Calculated properties

Q: What does r²SCAN+SOC give for a (010)-oriented W₃GeSi₅ surface (Fmm2) (20.5 Å film)?
A: The work function is 4.2 eV.

Task: estimate the PBE+D3(BJ) result for a free-standing 2D crystal of CdCl₂ (R3̄m) (2 layers).
Answer: electron affinity 4.2 eV

Q: What does LDA give for a sheet of CdH2O2?
A: The ionization energy is 4.6 eV.

Q: What does PBEsol give for spinel CuCr₂S₄?
A: The density of states within about 0.4 eV of the Fermi level is 0.403 states/eV per atom, the spin polarisation near the Fermi level is 79.70 % and the largest spin moment on one atom is 2.627 μB.

Q: What does PBE give for a (110)-oriented ZrSnS₄ surface (Imma) (7.6 Å film)?
A: The ionization energy is 6.2 eV.

Task: estimate the r2SCAN result for C40 TaSi₂.
Answer: density of states within about 0.2 eV of the Fermi level 0.339 states/eV per atom

Task: estimate the HSE06@PBE result for a (110)-oriented Si₃C₂Ge surface (C222₁) (13.6 Å film).
Answer: ionization energy 5.0 eV

When AlAs (F-43m) is measured, the band gap is 2.16 eV (cubic, indirect).
Q: What does HSE06 give for AlAs?
A: The calculated widest gap near the Fermi level is 2.118 eV and the calculated gap between filled and empty levels is 2.118 eV.